First-principles data

| crystal | space group | theory | lowest optical phonon frequency at Γ (imaginary shown as negative) [cm-1] |
|---|---|---|---|
| CoCuPd₈ | Cmmm | DFT (PBEsol) | 88.52 |
| NbVIr₂ | P4/mmm | DFT (PBEsol) | 95.99 |